Simulation summary

RPBE gives Mn substituting for Ni at the Σ9 (221)[1-10] symmetric tilt grain boundary in CsCl-type NiAl (1.35 solute atoms per nm²) (remark: not checked against measurements; a lower structure may exist) a ΔE_seg, most stable site, referenced to the like site in bulk NiAl (negative for binding) of -0.43 eV.